First-principles data

| Crystal | Symmetry | System | Theory | Remark | Work function [eV] |
|---|---|---|---|---|---|
| ordered Hf0.4Zr0.6N | I4/mmm | (001) surface, 11.3 Å film | r2SCAN+SOC | doubtful | 2.24 |
| SrY4In5 | P4/mmm | (110) surface, 8.0 Å film | HISS | - | 3.75 |
| MgZnGa | C2/m | (110) surface, 11.1 Å film | SG4 | - | 4.27 |
| PtPdTe3S | P3m1 | sheet, 1 layer | r2SCAN+rVV10 | doubtful | 4.37 |